DFT results

Formula, Space group, System, Theory, Remark, Result
TaN, Fm-3m, "free-standing 0.78 nm thick (110) film, 5 atomic layers", PBEsol on rescaled r2SCAN geometries, -, largest atomic magnetic moment 0.12 μB; lowest atomic magnetic moment (negative if opposed to the largest) 0.00 μB; net sum of the atomic magnetic moments (per 10-atom cell) 0.27 μB
Si dangling bond (backed by two N and one O) with added S near the interface of SiO2 on Si3N4, -, "z = 0.7 Å into amorphous Si₃N₄, with z = 0 at interface 2", TASK, one site in one model; one charge is only metastable; a lower structure may be missing; the passivant also bonds to other atoms; a nearby site is lower; a lower state of another sort isn't counted; the same calculation in HSE06 missed its lab check, transition level above valence band of amorphous Si3N4 (+1/0) -1.02 eV
amorphous In-Ga-Zn oxide (In:Ga:Zn = 10:1:1), -, "O atom (bonded to 4 In at 2.17 to 2.40 Å), defect-free, quenched sample 7", LAK on r2SCAN geometries, such values missed their lab check; a learned potential made the glass, quadrupole coupling C_Q of ¹⁷O 1.59 MHz
a-In-Zn-O (cation ratio In:Zn = 1:5), -, "O atom (bonded to 1 In and 3 Zn; 3.00 Å from the defect) at an O vacancy (charge +2; the missing O was bonded to 1 In and 3 Zn; nearest metals Zn at 2.2 Å, In at 2.3 Å, Zn at 2.3 Å, Zn at 2.5 Å and Zn at 3.3 Å)", r2SCAN, "not checked against measurements; a learned potential made the glass; without the cell's charged background, about 0.2 eV higher per unit of positive charge; with the core hole its sign may differ", initial-state O 1s binding-energy shift (relative to its element's mean in the defect-free film) 0.23 eV; initial-state O 1s binding-energy shift (relative to the same atom without the defect) 0.34 eV
hydroxylated m-ZrO₂(1̄11) at a bridging OH coverage of 4.5 nm⁻², -, "C atom (in C4H13N2OZr; bonded to 3 H and N; one of 4 alike) of the adsorbed product of the step O-Zr(NMe2)3* + H2O → O-Zr(NMe2)2(OH)* + HNMe2 (earlier: Zr(NMe2)4 binds at O-H and loses NMe2 as HNMe2), surface coverage 0.75 nm⁻²", r2SCAN ΔSCF on r2SCAN+rVV10 geometries, not checked against measurements; the product may have lower forms, "core-level C 1s binding-energy shift (relative to C bonded to 3 H and N in gaseous Zr(NMe2)4, a mean over 8 such atoms) -0.81 eV; initial-state part of the C 1s shift (relative to C bonded to 3 H and N in gaseous Zr(NMe2)4, a mean over 8 such atoms) 0.31 eV; final-state (screening) part of the C 1s shift (relative to C bonded to 3 H and N in gaseous Zr(NMe2)4, a mean over 8 such atoms) -1.12 eV"
the reaction 6 Cu(s) + O3(g) → 3 Cu2O(s), -, -, RPBE//rev-vdW-DF2, not checked against measurements, electronic reaction energy -4.46 eV; reaction free energy with each gas at 1 bar (200 °C) -3.70 eV; reaction free energy with each gas at 1 bar (300 °C) -3.56 eV; reaction free energy with each gas at 1 bar (400 °C) -3.41 eV
baddeleyite-type hafnium oxide, -, "(Si_Hf–Ti_Hf) defect complex, charge -1, spin 1/2, about C1 symmetry, nucleus: O with 1 Si at 1.65 Å, 1 Ti at 2.02 Å and 1 Hf at 2.08 Å, 2.02 Å from the atom with the most spin", HSE06, -, isotropic ¹⁷O hyperfine coupling a 2.71 MHz; axial ¹⁷O hyperfine coupling b (A∥ = a + 2b) -1.17 MHz; quadrupole coupling eQVzz/h of ¹⁷O 2.03 MHz; field-gradient asymmetry η 0.61; net spin on the atom (in its Voronoi cell) 0.007 electrons; net p spin on the atom (in its PAW sphere) -0.003 electrons
gas-phase ligand-exchange reaction MoBr₄ + BCl₃ → MoBr₃Cl + BBrCl₂, -, -, PW6B95-D3(BJ)//ωB97X-D3(BJ), not checked against measurements; one step's saddle wasn't found in DFT, "transition-state enthalpy at 298 K (relative to the separated reactants, triplet path, step 2 of 2) 20.1 kJ/mol"
"(0001) face of α-quartz SiO₂, 9.7 geminal silanols per nm², modified by replacing OH with Cl (9.7 per nm²)", -, "recoil ejection of OSiCl3 from the surface, 21.11 eV of recoil energy imparted along the outward normal to the entire OSiCl₃ moiety, attached via 1 O–Si bond with its O lying 2.95 Å beneath the topmost atom, 1.44 nm² simulation cell, 0 K, single run", r2SCAN molecular dynamics, -, force pulling the OSiCl3 back (at 100.59 fs) 0.52 eV/Å; force pulling the OSiCl3 back (at 122.88 fs) 0.00 eV/Å; force pulling the OSiCl3 back (at 145.61 fs) 0.00 eV/Å
molybdenum, "Im3̄m, cubic", "substitutional Al-S pair (both on Mo sites), supercell with 108 lattice sites", r2SCAN, this method missed its lab check on indium's pairs in Cu and Ag; may not be converged with the k-mesh, "binding energy (of the most stable configuration found, positive if they attract) 0.032 eV"
hafnium diboride, "P6/mmm, hexagonal", point defect Beᵢ, RPBE on r2SCAN geometries, not checked against measurements; may not be converged with the cell's size; it pushes an atom of B off its site, solution energy (against bulk Be) 6.05 eV
aluminum nitride, -, "(Hf_Al–Hᵢ) defect complex, charge -1, C1 symmetry, local vibrational mode: the 2nd highest of 3", HSE06 at r2SCAN's lattice, -, harmonic wavenumber 1492 cm-1